First-principles data

Crystal, System, Theory, Remark, Initial-state chemical shift of the O 1s binding energy from its mean in the defect-free film [eV], Initial-state O 1s core-level binding energy shift relative to the same atom in the defect-free structure [eV]
"amorphous mixed oxide of indium, gallium and zinc in the atomic proportions 2:2:1", "O atom (bonded to 2 In and 1 Ga; 3.11 Å from the defect) at interstitial H (charge -1; as a hydroxyl; nearest metals In at 2.6 Å, In at 2.6 Å, In at 2.8 Å, Zn at 3.1 Å and In at 3.2 Å)", DFT (r2SCAN), "not checked against measurements; a learned potential made the glass; metals trap two of the electrons, and in HSE06 such forms are almost never as stable as charge +1; includes a lasting rearrangement of the glass; without the cell's charged background, about 0.2 eV higher per unit of positive charge; with the core hole its sign may differ", 0.12, -0.16
amorphous GaZnO_x (Ga/Zn = 1/1), "O atom (bonded to 2 Ga and 2 Zn; 2.68 Å from the defect) at an O vacancy (charge 0; the missing O was bonded to 3 Ga; nearest metals Ga at 1.5 Å, Ga at 1.7 Å, Ga at 2.7 Å, Zn at 3.1 Å and Zn at 3.2 Å)", DFT (r2SCAN), not checked against measurements; a learned potential made the glass; with the core hole its sign may differ, 0.52, -0.18
amorphous InGaO_x (In/Ga = 1/1), "O atom (neighbours Ga at 1.87 Å (which has 4 O), Ga at 1.88 Å (4 O), Ga at 1.91 Å (3 O); 3.16 Å from the defect) at an O vacancy (charge 0; the missing O was bonded to 2 In and 1 Ga; nearest metals Ga at 1.5 Å, In at 1.7 Å, In at 2.7 Å, Ga at 3.1 Å and Ga at 3.2 Å)", DFT (r2SCAN), not checked against measurements; a learned potential made the glass; with the core hole its sign may differ, 0.45, -0.39
"amorphous mixed oxide of indium, gallium and zinc in the atomic proportions 10:1:1", "O atom (bonded to 4 In; 1.57 Å from the defect) at interstitial H (charge -1; as a hydroxyl; nearest metals In at 2.6 Å, In at 2.7 Å, In at 2.7 Å, In at 2.8 Å and In at 2.9 Å)", DFT (r2SCAN), "not checked against measurements; a learned potential made the glass; it may ionize in a larger cell; metals trap two of the electrons, and in HSE06 such forms are almost never as stable as charge +1; without the cell's charged background, about 0.2 eV higher per unit of positive charge; with the core hole its sign may differ", 0.19, 0.21